{"compound": "the Wulff shape of zinc blende (F-43m) AlN", "system": "with water at a chemical potential of -1.5 eV from a free molecule's energy at 0 K, built from the faces (110)", "method": "r2SCAN+rVV10", "remark": "not checked against measurements", "area share of the (110) faces [%]": 100}